Simulation summary

thermal ALD of Rh on Rh(100) from Rh(acac)(CO)2, then Si2H6, doses: 10 Pa for 2 s then 100 Pa for 10 s, with 5 s purges, acac: acetylacetonate by a mean-field microkinetic model on optB88-vdW//rev-vdW-DF2 (worse than guessing on published processes) (remark: this model missed its lab check; the model has no sink for the precursor's carbon, so any that stays limits growth; saturation is unsure, as dense layers rebuild the surface; no growth of Rh, with solid RhSi favoured; that may be false, as this functional puts deposition too far uphill) -> net Rh GPC at 100 °C 0.00 atoms/nm², net Rh GPC at 200 °C 0.00 atoms/nm², net Rh GPC at 300 °C 0.00 atoms/nm², net Rh GPC at 400 °C 0.00 atoms/nm²